Computed values

PhSH adsorbed on Ru(0001), with a quarter layer of O in hcp hollows (2×2) (coverage 0.99 per nm², reacted: split into C6H5S (on O and Ru) and H (on Ru), 1 S-H bond opened) was studied in rev-vdW-DF2 (remark: not checked against measurements; other products may be lower), where its adsorption energy of the reacted state relative to the gas-phase molecule (negative if exothermic) equals -2.44 eV.
HexSH adsorbed on Mo(110), with half a layer of O in threefold hollows (2×1) (coverage 0.89 per nm², reacted: split into C6H13S (on Mo) and H (on Mo), 1 S-H bond opened) was studied in vdW-DF2 (remark: not checked against measurements; other products may be lower), where its adsorption energy of the reacted state relative to the gas-phase molecule (negative if exothermic) equals -1.73 eV.
Within rev-vdW-DF2//r2SCAN+rVV10, CO adsorbed on Si(100)-(2×1) with one OH and one H per dimer, all OH on the same side of the row (coverage 0.85 per nm², reacted: its C on 2 Si, inserted into a surface bond, and in the surface 1 Si-Si bond opened) (remark: not checked against measurements; other products may be lower) is found to have an adsorption energy of the reacted state relative to the gas-phase molecule (negative if exothermic) of -0.46 eV.
AlMe3 adsorbed on amorphous SiO2 with 4.1 Si-CH3 per nm² (coverage 0.69 per nm², reacted: split into AlC2H6 (on O) and CH3 (on Si), 1 Al-C bond opened) was studied in r2SCAN+rVV10 (remark: not checked against measurements; one small patch, and a learned potential made the glass; counts from the monomer, though the vapour can be largely dimers; other products may be lower), where its adsorption energy of the reacted state relative to the gas-phase molecule (negative if exothermic) equals -2.01 eV.
Within HSE06-D3//r2SCAN+rVV10, H2O2 adsorbed on bare Si0.5Ge0.5(100), with buckled dimers (p(2×2)) (coverage 0.82 per nm², reacted: split into OH (on Ge and Si) and OH (on Si), 1 O-O bond opened) (remark: the same calculation in r2SCAN+rVV10 missed its lab check; one random arrangement of the alloy; other products may be lower) is found to have an adsorption energy of the reacted state relative to the gas-phase molecule (negative if exothermic) of -6.02 eV.
Within r2SCAN+rVV10, H$_{2}$S on the α-Al$_{2}$O$_{3}$(1$\bar{1}$02) facet, hydroxylated with 4.1 terminal and 4.1 bridging OH per nm² (coverage 0.82 per nm², reacted: split into SH (on Al) and H (on O), 1 S-H bond opened) (remark: not checked against measurements; other products may be lower) is found to have an adsorption energy of the reacted state relative to the gas-phase molecule (negative if exothermic) of -1.61 eV.
HCHO adsorbed on hydroxylated anatase TiO2(001), with 4.7 terminal OH per nm² (coverage 0.78 per nm², reacted: CH3O2 (with OH from the surface, on Ti)) was studied in r2SCAN+rVV10 (remark: not checked against measurements; the real surface's reconstruction is left out; other products may be lower), where its adsorption energy of the reacted state relative to the gas-phase molecule (negative if exothermic) equals -1.13 eV.
Within ωB97M-V//r2SCAN+rVV10, NF$_{3}$ adsorption complex on hydroxylated m-HfO$_{2}$($\bar{1}$11) (2.3 terminal OH/nm², 2.3 bridging OH/nm², 2.3 H$_{2}$O/nm²) (coverage 0.76 per nm², reacted: split into NOF (with O from the surface, unbound) and 2 × F (on Hf), 2 F-N bonds opened) (remark: not checked against measurements; other products may be lower) is found to have an adsorption energy of the reacted state relative to the gas-phase molecule (negative if exothermic) of -4.90 eV.
Within ωB97M-V//r2SCAN+rVV10, AlCl3/fluorinated w-ZnO(10-10) (11.9 F nm⁻²) (coverage 0.75 per nm², reacted: split into AlCl2 (on F and O) and Cl (on Zn), 1 Al-Cl bond opened) (remark: not checked against measurements; counts from the monomer, though the vapour can be largely dimers; the surface is metastable, as it has a lower form; other products may be lower) is found to have an adsorption energy of the reacted state relative to the gas-phase molecule (negative if exothermic) of -2.95 eV.
Sn(NMe2)4 adsorbed on bare Ge(100), with buckled dimers (p(2×2)) (coverage 0.78 per nm², reacted: split into SnC6H18N3 (on Ge) and C2H6N (on Ge), 1 Sn-N bond opened) was studied in rev-vdW-DF2//r2SCAN+rVV10 (remark: the same calculation in r2SCAN+rVV10 missed its lab check; other products may be lower), where its adsorption energy of the reacted state relative to the gas-phase molecule (negative if exothermic) equals -3.87 eV.
SiCl4 adsorbed on bare β-Ga2O3(010) (coverage 0.73 per nm², reacted: split into SiCl2 (on O) and 2 × Cl (on Ga), 2 Si-Cl bonds opened) was studied in RPBE-D3//r2SCAN+rVV10 (remark: not checked against measurements; the surface is metastable, as it has a lower form; other products may be lower), where its adsorption energy of the reacted state relative to the gas-phase molecule (negative if exothermic) equals -4.30 eV.
SiH$_{2}$Cl$_{2}$/c-TaN(100), clean surface, distorted (coverage 0.65 per nm², reacted: split into SiH2Cl (on Ta) and Cl (on Ta), 1 Si-Cl bond opened) was studied in vdW-DF2 (remark: the same calculation in r2SCAN+rVV10 missed its lab check; the thin slab distorts; the surface is metastable, as it has a lower form; other products may be lower), where its adsorption energy of the reacted state relative to the gas-phase molecule (negative if exothermic) equals -2.60 eV.
SiH3(NMe2) adsorbed on bare amorphous InGaZnO4 (coverage 0.86 per nm², reacted: split into SiC2H8N (on O and Zn) and H (on Ga), 1 Si-H bond opened) was studied in r2SCAN+rVV10 (remark: not checked against measurements; one small patch, and a learned potential made the glass; other products may be lower), where its adsorption energy of the reacted state relative to the gas-phase molecule (negative if exothermic) equals -3.24 eV.
Within rev-vdW-DF2, COS adsorbed on Ir(111), with a quarter layer of O in fcc hollows (2×2) (coverage 0.98 per nm², reacted: split into CO (on Ir) and S (on Ir), 1 S-C bond opened) (remark: not checked against measurements; other products may be lower) is found to have an adsorption energy of the reacted state relative to the gas-phase molecule (negative if exothermic) of -2.95 eV.
Within r2SCAN+rVV10, SiH2Cl2 adsorbed on bare GaN(10-10) (coverage 1.01 per nm², reacted: split into SiH2Cl (on Ga and N) and Cl (on Ga), 1 Si-Cl bond opened) (remark: not checked against measurements; other products may be lower) is found to have an adsorption energy of the reacted state relative to the gas-phase molecule (negative if exothermic) of -3.29 eV.
Hf(MeCp)2Me(OMe) adsorbed on bare W(110) (coverage 0.67 per nm², reacted: split into HfC13H17O (on W) and CH3 (on W), 1 Hf-C bond opened) was studied in rev-vdW-DF2 (remark: the same calculation in r2SCAN+rVV10 missed its lab check; other products may be lower), where its adsorption energy of the reacted state relative to the gas-phase molecule (negative if exothermic) equals -2.59 eV.
Within ωB97M-V//r2SCAN+rVV10, benzaldehyde adsorbed on amorphous Si3N4 with 4.3 NH2 and 4.3 NH per nm² (coverage 0.86 per nm², reacted: its O on 1 Si, 1 of its C on 1 N, inserted into a surface bond, and in the surface 1 Si-N bond opened and 1 Si-N bond formed) (remark: not checked against measurements; one small patch, and a learned potential made the glass; the surface is metastable, as it has a lower form; other products may be lower) is found to have an adsorption energy of the reacted state relative to the gas-phase molecule (negative if exothermic) of -1.54 eV.